First-principles data

At the HSE06 level, SnNb2O6 in C2/c (+4.5% biaxial strain in the (001) plane, other dimensions held) shows a theoretical minimum vertical band gap of 3.049 eV.